Computed values

With SCAN+rVV10, we obtain for cubic FeOZr3 (space group Pm-3m, cubic) (remark: not the ground state) a formation enthalpy of -1.12 eV atom⁻¹.

Calculations on rhombohedral Mg2O8P2Sr (space group R-3, rhombohedral) with r2SCAN+D4 (remark: doubtful) yield a hole eff. mass (directional harmonic avg.) of 2.403 m₀.

Calculations on orthorhombic BaO2 (space group Immm, orthorhombic) with DFT (r2SCAN) yield a ρ of 5.121 g/cm³, an average nearest-neighbor distance of 1.905 Å, a lattice parameter a of 4.499 Å, a b lattice parameter of 4.647 Å, a c of 5.253 Å and a ⟨d⟩ from the Ba site to its 8 NNs of 2.739 Å. Measurements on BaO2 (tetragonal, I4/mmm) find a density of 5.43 g/cm³.

With vdW-DF-C09, we obtain for rutile SnO2 (space group P42/mnm) (+1.5% biaxial strain in the (100) plane, other dimensions held) (remark: doubtful: the gap is so narrow that the bands may be crossed or inverted) a computed Eg of 0.06 eV. In experiments on unstrained SnO2 (P42/mnm), the band gap is 3.47 eV (298 K).

Calculations on tetragonal CdSb2Sn (space group I-42d, tetragonal) (-1.2% biaxial strain in the (100) plane) with r2SCAN+rVV10 yield an E(ε) − E(0) of 1.791 meV per atom and an average in-plane stress (σxx + σyy)/2 (tensile > 0) of -0.704 GPa.

Calculations on α-H2Mg with PET-OMAD-S (machine-learned potential) yield a modulus of rigidity (Hill average) of 28.68 GPa, a Young's modulus (Voigt–Reuss–Hill average) of 72.99 GPa, a single-crystal elastic constant C11 of 68.14 GPa, a single-crystal elastic constant C12 of 47.52 GPa, a single-crystal elastic constant C13 of 33.28 GPa and a single-crystal elastic constant C33 of 124.4 GPa.

With PET-MAD-S 1.6 (machine-learned potential), we obtain for orthorhombic Ag2BaGaMg (space group Imm2, orthorhombic) (remark: doubtful: it relaxed to a cell whose proportions differ from the given one's by over 8%; without LO-TO splitting) a highest phonon wavenumber at q = 0 (without LO–TO splitting) of 224 cm-1.

Calculations on monoclinic Ge2LuO7Sc (space group C2, monoclinic) with DFT (PBEsol) (remark: without LO-TO splitting) yield a highest phonon wavenumber at q = 0 (without LO–TO splitting) of 910 cm-1.

Calculations on monoclinic Al2IrPt2 (space group C2/m, monoclinic) with DFT (PBEsol) yield an atomic volume of 15.0 Å³ per atom.

With hybrid DFT (HSE06), we obtain for Cd2GaAl (space group C2/m) (remark: without LO-TO splitting) a highest phonon wavenumber at q = 0 (without LO–TO splitting) of 190 cm-1.

With DFT (PBEsol), we obtain for SrZnAg (space group P-6m2) (on the lattice of SrAuAg) (remark: doubtful) a ⟨vF⟩ of 5.688 10⁵ m/s and a ρλ along the c-axis of 21.41 10⁻¹⁶ Ω m².

Calculations on monoclinic BiO11SbTi4 (space group Cm, monoclinic) with hybrid DFT (HSE06) yield a computed Eg of 3.27 eV.

With hybrid DFT (HSE06), we obtain for monoclinic Cs2I4InTl (space group P2/m, monoclinic) a formation enthalpy of -1.21 eV atom⁻¹.

With DFT (r2SCAN), we obtain for MnCo (space group Pmma) (at 2 GPa) a lattice parameter a of 3.883 Å, a b lattice parameter of 2.407 Å, a c of 4.277 Å, a ρ of 9.458 g/cm³, an average nearest-neighbor distance of 2.388 Å and a minimum first-shell distance around Mn of 2.386 Å.

Calculations on tetragonal Pd2SbSiSr (space group I4mm, tetragonal) with DFT (r2SCAN) (remark: without LO-TO splitting) yield a highest phonon wavenumber at q = 0 (without LO–TO splitting) of 275 cm-1.

With hybrid DFT (HSE06), we obtain for rhombohedral I6In2KY (space group R3, rhombohedral) an atomic volume of 47.9 Å³ per atom.